Formula  Symmetry  Case  Functional  Result
PtIrSi2  Pmc2_1  -  PBEsol  formation enthalpy -0.79 eV per atom
Ir4N  Pm-3m  -  r²SCAN  density 19.70 g/cm^3; mean NN distance 2.188 Å; lattice constant a 4.041 Å; mean first-shell distance at the Ir site 2.578 Å
YMoN3  Ama2  -0.75% biaxial strain in the (010) plane  r²SCAN  total (electronic + ionic) dielectric constant 23.3
AuK4Cl3  Pm-3m  -  r²SCAN  calculated bandgap 4.19 eV